DFT results

When ZrRhAs (F-43m, No. 216) (wavelength: 10600) is calculated with crystal optics for second-harmonic generation (r2SCAN's bands, shifted to HSE06's gap), the Δn at 10600 nm is 0.000.